Cs2Fe2O(PO4)2 (space group P-1) / r2SCAN+U / energy above the convex hull: 15 meV atom⁻¹ / mass per unit volume: 3.71 g cm⁻³
Ba2PtAu6Bi (space group C2/m) / DFT (r2SCAN) / absorption cross section per particle volume (C_abs/V) for a small sphere immersed in water, 400 to 700 nm: 22 μm²/μm³ / absorption cross section per particle volume (C_abs/V) for a small sphere immersed in water, 700 to 1350 nm: 5.2 μm²/μm³